Calculated properties

formula; space group; case; functional; remark; CBM depth below vacuum [eV]
WTe2; -; S substituting for Te in a sheet, site fraction 1/24; HISS+SOC; doubtful; 3.67
In2Po5; C2/m, no. 12; nanosheet, 1-layer slab; TASK; -; 3.21
ordered In0.6Al0.4P0.8Sb0.2(11-20) surface; R3m, no. 160; d_slab = 8.3 Å; DFT (LDA); -; 4.26
Sc2BiSbO8; Cmmm; (010) surface, 10.4 Å film; HISS; -; 6.31
InAl2As3(110) surface; Cmc21, no. 36; d_slab = 12.3 Å; SCAN+rVV10; -; 3.79
TiS2I2; P-1, no. 2; nanosheet, 2 monolayers; rVV10; -; 5.20
ordered W0.2Mo0.8S0.8Se1.2; -; Te substituting for Se (site 1 of 6) in a sheet, site fraction 1/12; MS1; doubtful; 4.01
SrGe2As2; R-3m, no. 166; nanosheet, 1-layer slab; DFT-HSE06; -; 3.40
NaO(110) surface; Cmce, no. 64; d_slab = 4.3 Å; r2SCAN+D3(BJ)-ATM; -; 0.93
YMoN3; Ama2; (100) surface, 11.2 Å film; mBEEF; -; 3.00
Si(100) surface; C2/m, no. 12; 12.0 Å thick hydrogen-passivated film; HISS; -; 3.34
Cs2NiPo2(010) surface; Immm, no. 71; d_slab = 4.2 Å; HSE12; -; 3.57
MgSnN2(100) surface; Pna21, no. 33; d_slab = 5.9 Å; DFT-PBEsol; -; 4.41
Ba4As2O(100) surface; I4mm, no. 107; d_slab = 5.1 Å; DFT-r2SCAN; -; 1.21
CaLaAgSe3(010) surface; P21/m, no. 11; d_slab = 8.3 Å; DFT-PBEsol; doubtful: this method may have relaxed the cell to another structure than the given one; 3.69
CaI2; -; Se substituting for I in a sheet, site fraction 1/24; r2SCAN+rVV10; -; 5.86
Cs2MoOBr5; I4mm; (100) surface, 7.5 Å film; DFT-r2SCAN; -; 4.45
LaBr3; -; (0001) film, about 11 Å thick, with I for the outermost Br; DFT (LDA); -; 3.78
Cs3H2F(100) surface; I4/mmm, no. 139; d_slab = 6.5 Å; DFT-r2SCAN; -; 0.64
ordered Hg0.5Zn0.5S(010) surface; Pna21, no. 33; d_slab = 11.9 Å; DFT-HSE06; -; 4.16
ZrF4; -; neutral vacancy on the Zr sublattice in a sheet, supercell of 40 atoms; DFT-PBEsol; -; 9.42
tetragonal TlS(101) surface; I4/mcm, no. 140; d_slab = 10.2 Å; DFT-r2SCAN; -; 3.60
B2CS(110) surface; I-42d, no. 122; d_slab = 5.8 Å; HSEsol; -; 3.99
Ba2HfS2Se2(100) surface; I4/mmm, no. 139; d_slab = 12.3 Å; N12-SX; -; 3.18